DFT-r2SCAN gives rhombohedral Tm2S3 (R-3c, #167) an electron effective mass of 1.00 electron masses.

r2SCAN+rVV10 gives monoclinic Cd2BaCs2S4 (C2/m, #12) an electron effective mass of 0.33 electron masses.

DFT-r2SCAN gives SrZnOTe (Cmc21) an electron effective mass of 0.24 electron masses.

DFT-r2SCAN predicts that rhombohedral OsBa3LiO6 (R-3c, #167) has an electron effective mass of 6.30 electron masses.

DFT-r2SCAN gives monoclinic Al2SrAs2 (P2/m, #10) an electron effective mass of 0.33 electron masses.

r2SCAN+rVV10 gives monoclinic ZnSrRbBr5 (C2/c, #15) an electron effective mass of 0.41 electron masses.

r2SCAN+rVV10 gives C10H14ClNO3 (P21) an electron effective mass of 20.00 electron masses.

r2SCAN+rVV10 gives monoclinic C6H8N4O2 (P21/c, #14) an electron effective mass of 3.80 electron masses.

DFT-r2SCAN predicts that monoclinic Zn3Sr2F10 (C2/m, #12) has an electron effective mass of 0.52 electron masses.

r2SCAN+rVV10 predicts that C16H15IN2 (P-1) has an electron effective mass of 4.20 electron masses.

r2SCAN+rVV10 predicts that C20H14N2O2 (P21/c) has an electron effective mass of 6.40 electron masses.

DFT-r2SCAN gives marcasite LiO2 an electron effective mass of 3.30 electron masses.